Simulation summary

CoNiSi4 [No. 123], dilute Pd impurity by DFT (r2SCAN) => heat of solution of Pd -0.44 eV, heat of solution of Pd at saturation 0.58 eV, change of volume by one atom of Pd 9.0 Å³
Ni6Pt5 [No. 1] by DFT (r2SCAN) => volume 13 Å³ per atom
(041)-oriented BaPd3Au2 surface [No. 65] by DFT (r2SCAN) => surface energy 1.1 J/m²
Zr3Tc3SiP2 [No. 189] by DFT (r2SCAN) => volume 16 Å³ per atom